DFT results

According to r2SCAN, Ca₂Pd₃PtAs₃ in Imm2 has a ρ of 7.67 g/cc, an energy above the convex hull of competing phases of 44 meV/atom, a cohesive energy of the solid of 4.27 eV atom⁻¹ and an electronic density of states at the Fermi level N(EF) of 0.47 per eV per atom. At the r2SCAN level, MnPt5As in P4/mmm shows a formation energy from the elements of -0.43 eV atom⁻¹. At the r2SCAN level, LiBaCu₂Sb₂ in P-3m1 shows a net magnetization of 0.00 μB per atom. According to PBEsol, quasi-harmonic to first order, LiLa₃Bi₅ in P6₃/mcm has an orientationally averaged linear TEC α at T = 300 K (GGA-PBEsol) of 19.6 ppm/°C, an average Grüneisen parameter at 300 K (PBEsol) of 2.13 and an isochoric thermal pressure coefficient at 300 K calculated with the PBEsol functional of 3.00 MPa/K. At the r2SCAN+rVV10 level, MnNbO₄ in I4₁md shows a net magnetization of 0.67 μB per atom. According to r2SCAN, Ce2N2Te in I4/mmm (temperature: 300) has a Γ_4ph/Γ_total of heat-carrying phonons at 300 K (r2SCAN, BTE) of 13 % and a Λ50 at 300 K (phonon BTE, r2SCAN) of 16.9 nm. According to r2SCAN, Sc₅B₆ in R-3m has a volume per atom of 12.7 Å3/atom. According to r2SCAN, KMgP in P4/nmm has a ρ of 2.10 g/cc, an energy above the convex hull of competing phases of -167 meV/atom and a cohesive energy of the solid of 2.79 eV atom⁻¹.